Simulation summary

* Li3FeAl2O6 [P4_32_12]: r2SCAN+U G-modulus 45 GPa, modulus of elasticity in tension 117 GPa